Simulation summary

We ran optB88-vdW//PBE0-D3(BJ) on the gas-phase reaction Ta(N(CH3)2)5 → TaH(N(CH3)2)4 + CH3NCH2 (remark: not checked against measurements) and found that its reaction enthalpy at 298 K is 150.7 kJ/mol.

When the gas-phase reaction SiMe3(OMe) + HF → SiMe2F(OMe) + CH4 is calculated with ωB97M-V//PBE0-D3(BJ), the reaction enthalpy at 298 K is -160.2 kJ/mol, the free energy change ΔG for the reaction at 298 K, 1 bar is -161 kJ/mol, the free energy change ΔG for the reaction at 500 K, 1 bar is -160 kJ/mol and the free energy change ΔG for the reaction at 700 K, 1 bar is -159 kJ/mol.

When the gas-phase ligand exchange MoH2Cp2 + Al(CH3)3 → MoH2(CH3)Cp + Al(CH3)2Cp is calculated with PW6B95-D3(BJ)//ωB97X-D3(BJ) (remark: not checked against measurements), the enthalpy of reaction at 298 K is 237.4 kJ/mol.

We ran r²SCAN-D4//PBE0-D3(BJ) on the gas-phase reaction Sc(OiPr)3 → ScH(OiPr)2 + Me2CO (remark: not checked against measurements) and found that its reaction enthalpy at 298 K is 232.5 kJ/mol.

When the gas-phase reaction Ir(thd)(chd) + NH3 → Ir(NH2)(chd) + Hthd (chd: 1,3-cyclohexadiene, thd: 2,2,6,6-tetramethyl-3,5-heptanedionato) is calculated with ωB97M-V//PBE0-D3(BJ) (remark: not checked against measurements), the reaction enthalpy at 298 K is 106.1 kJ/mol, the free energy change ΔG for the reaction at 298 K, 1 bar is 91 kJ/mol, the free energy change ΔG for the reaction at 500 K, 1 bar is 79 kJ/mol and the free energy change ΔG for the reaction at 700 K, 1 bar is 67 kJ/mol.

We ran ωB97M-V//PBE0-D3(BJ) on the gas-phase reaction Ru(EtCp)(dmpd) + HF → Ru(EtCp)F + Hdmpd (dmpd: 2,4-dimethylpentadienyl) (remark: not checked against measurements; unsure, as CCSD(T) disagrees) and found that its reaction enthalpy at 298 K is 161.2 kJ/mol, its free energy change ΔG for the reaction at 298 K, 1 bar is 133 kJ/mol, its free energy change ΔG for the reaction at 500 K, 1 bar is 116 kJ/mol and its free energy change ΔG for the reaction at 700 K, 1 bar is 100 kJ/mol.

When the ligand redistribution SiHCl3(g) + Zn(C2H5)2(g) → SiCl3CH2CH3(g) + ZnH(C2H5)(g) is calculated with r²SCAN-D4//ωB97X-D3(BJ) (remark: not checked against measurements), the enthalpy of reaction at 298 K is -47.5 kJ/mol.

When the gas-phase formation of Ta(SiH3)Cl4 and SiH3Cl from TaCl5 and Si2H6 by silylation is calculated with CCSD(T)//ωB97X-D3(BJ) (remark: not checked against measurements), the enthalpy of reaction at 298 K is 30.6 kJ/mol.

When the gas-phase reaction SiH3OC(CF3)(CHC(CF3)(O)) → Hhfac + SiH2 (Hhfac: hexafluoroacetylacetone (enol)) is calculated with optB88-vdW//PBE0-D3(BJ) (remark: not checked against measurements), the reaction enthalpy at 298 K is 270.2 kJ/mol.

When the gas-phase reaction B(NEt2)3 + HF → BF(NEt2)2 + HNEt2 is calculated with ωB97M(2)//PBE0-D3(BJ) (remark: not checked against measurements), the reaction enthalpy at 298 K is -69.3 kJ/mol.

We ran r²SCAN-D4//ωB97X-D3(BJ) on the gas-phase reaction MoF6 + SiH3NHSiH3 → Mo(N(SiH3)2)F5 + HF (second reactant: a molecular model of an imide bridge; surface modeled: silicon nitride) (remark: not checked against measurements) and found that its enthalpy of reaction at 298 K is 33.3 kJ/mol.

When the gas-phase reaction WOI2 → WI2 + O is calculated with CCSD(T)//PBE0-D3(BJ) (remark: not checked against measurements), the reaction enthalpy at 298 K is 737.7 kJ/mol.

When the gas-phase reaction SiCl(CH3)3 → SiCl(CH2)(CH3)2 + H is calculated with ωB97M-V//PBE0-D3(BJ) (remark: not checked against measurements), the reaction enthalpy at 298 K is 426.4 kJ/mol.

When the gas-phase reaction SiH3OH → SiHOH + H2 is calculated with RPBE//PBE0-D3(BJ) (remark: not checked against measurements), the reaction enthalpy at 298 K is 162.6 kJ/mol.

When the abstraction reaction WCl5 + SiH3 → WCl4 + SiH3Cl in the gas phase is calculated with CCSD(T)//ωB97X-D3(BJ) (remark: the same calculation in ωB97M-V missed its lab check on transition metals' reaction enthalpies; strong spin-orbit coupling is left out), the enthalpy of reaction at 298 K is -193.5 kJ/mol.

When the gas-phase silylation Cu(iPr-amd) + SiH4 → Cu(SiH3) + HiPr-amd (HiPr-amd: N,N'-diisopropylacetamidine, iPr-amd: N,N'-diisopropylacetamidinate) is calculated with ωB97M-V//ωB97X-D3(BJ) (remark: not checked against measurements), the enthalpy of reaction at 298 K is -6.0 kJ/mol, the Gibbs free energy of reaction at 100 °C and 1 bar is -15.8 kJ/mol, the Gibbs free energy of reaction at 200 °C and 1 bar is -18.8 kJ/mol, the Gibbs free energy of reaction at 300 °C and 1 bar is -22.0 kJ/mol and the Gibbs free energy of reaction at 400 °C and 1 bar is -25.1 kJ/mol.